PBE+D3(BJ) predicts that trigonal W₄Se₅Te₃ in P3m1, #156 has a ΔHf of -0.36 eV per atom. DFT (LDA) gives monoclinic Sn₄PbGeS₆ in C2/m, #12 a ΔHf of -0.50 eV per atom.